Simulation summary

compound	system	theory	remark	result
OH⁻-induced Ge–Ge cleavage of GeH2(GeH3)-GeH3 in water (cluster model for Ge)	6 further explicit waters, etchant at 1 mol/L, direct path with no adduct	ωB97M-V/SMD//B3LYP-D4	this method missed its lab check; no saddle was found, so a constrained structure stands in for it	electronic energy of the first transition state relative to the separated reactants (Ge-O forms and Ge-Ge breaks) 33.5 kJ/mol
the aqueous cleavage of the Ge-O bond of Ge(GeH3)3-OGeH3 (a cluster model of germanium's native oxide) by HF	3 further explicit waters, etchant at 1 mol/L, associative path	ωB97M-V/SMD//B3LYP-D4	this method missed its lab check; no saddle was found, so a constrained structure stands in for it	ΔE‡_el (separated reactants → TS1, Ge-F bond formation) 15.1 kJ/mol; E_el(TS2, Ge–O cleavage) − E_el(separated reactants) -35.7 kJ/mol
Si–Si bond cleavage in the silicon cluster model SiH(SiH3)F-SiH3 by OH⁻ in the presence of N(CH3)4⁺ in aqueous solution	3 further explicit waters, etchant at 1 mol/L, its parts already together, associative path	ωB97M-V/SMD//B3LYP-D4	this method missed its lab check; no saddle was found, so a constrained structure stands in for it	electronic energy ΔE of transition state 1 (hydrogen transfer and Si–O bond formation) referenced to the free reactants -29.2 kJ/mol